{"compound": "L21 Co2TaGa(331)", "method": "r²SCAN", "specific surface energy [J/m²]": 2.77}